Computed values

Within r2SCAN, CoNiP2Zr4 (space group Pm) is found to have an electric field gradient Vzz at Co of -1.49 ×10²¹ V/m², a ηQ(Co) of 0.79, an abs(CQ) for Co of 15.2 MHz, a highest Co NQR frequency of 3.04 MHz, an electric field gradient Vzz at Ni of 1.83 ×10²¹ V/m² and a ηQ(Ni) of 0.63.
InGa3Sn2 (space group Cmmm) was studied in r2SCAN, where its electric field gradient Vzz at In equals -1.43 ×10²¹ V/m², its ηQ(In) equals 0.07, its abs(CQ) for In equals 26.7 MHz, its highest In NQR frequency equals 4.45 MHz, its electric field gradient Vzz at Sn equals -3.32 ×10²¹ V/m² and its ηQ(Sn) equals 0.09.
Within r2SCAN, CoFeGa2 (space group P4/mmm) is found to have an electric field gradient Vzz at Ga of -2.71 ×10²¹ V/m², a ηQ(Ga) of 0.00, an abs(CQ) for Ga of 11.2 MHz and a highest Ga NQR frequency of 5.60 MHz.
Zr3FeAl3Sn2 (space group P-62m) was studied in r2SCAN, where its electric field gradient Vzz at Al equals -2.64 ×10²¹ V/m², its ηQ(Al) equals 0.43, its abs(CQ) for Al equals 9.36 MHz, its highest Al NQR frequency equals 2.72 MHz, its electric field gradient Vzz at Sn equals -7.68 ×10²¹ V/m² and its ηQ(Sn) equals 0.00.
Within r²SCAN+rVV10, BeCs2I5 (space group Cm) is found to have an electric field gradient Vzz at Cs of 3.24 ×10²¹ V/m², a ηQ(Cs) of 0.71, an abs(CQ) for Cs of 0.269 MHz, a highest Cs NQR frequency of 0.055 MHz, an electric field gradient Vzz at Be of 0.29 ×10²¹ V/m² and a ηQ(Be) of 0.39.
Within r2SCAN, RbGaAs2O7 (space group P-1) is found to have an electric field gradient Vzz at Ga of 2.59 ×10²¹ V/m², a ηQ(Ga) of 0.19, an abs(CQ) for Ga of 10.7 MHz and a highest Ga NQR frequency of 5.39 MHz.
Within r2SCAN, SrSnO3 (strontium stannate) (space group R-3) is found to have an electric field gradient Vzz at O of 5.84 ×10²¹ V/m², a ηQ(O) of 0.83, an abs(CQ) for O of 3.61 MHz and a highest O NQR frequency of 0.982 MHz.
Within r2SCAN, PRhV (space group Pnma) is found to have an electric field gradient Vzz at P of 0.99 ×10²¹ V/m² and a ηQ(P) of 0.95.
CoNi2Zn8 (space group Immm) was studied in r2SCAN, where its electric field gradient Vzz at Co equals -7.64 ×10²¹ V/m², its ηQ(Co) equals 0.14, its abs(CQ) for Co equals 77.6 MHz, its highest Co NQR frequency equals 16.6 MHz, its electric field gradient Vzz at Ni equals 1.09 ×10²¹ V/m² and its ηQ(Ni) equals 0.08.
Ba(BrO3)2 (barium bromate) (space group Fdd2) was studied in r2SCAN, where its electric field gradient Vzz at Ba equals 5.85 ×10²¹ V/m², its ηQ(Ba) equals 0.03, its abs(CQ) for Ba equals 33.4 MHz, its highest Ba NQR frequency equals 16.7 MHz, its electric field gradient Vzz at Br equals -45.3 ×10²¹ V/m² and its ηQ(Br) equals 0.04.
Au9Ti (space group C2/m) was studied in r2SCAN, where its electric field gradient Vzz at Ti equals 1.32 ×10²¹ V/m², its ηQ(Ti) equals 0.80, its abs(CQ) for Ti equals 7.86 MHz and its highest Ti NQR frequency equals 1.57 MHz.
Within r2SCAN, Co2Ga5Hf (space group I4/mmm) is found to have an electric field gradient Vzz at Hf of 2.56 ×10²¹ V/m², a ηQ(Hf) of 0.00, an abs(CQ) for Hf of 209 MHz, a highest Hf NQR frequency of 44.7 MHz, an electric field gradient Vzz at Co of -1.69 ×10²¹ V/m² and a ηQ(Co) of 0.00.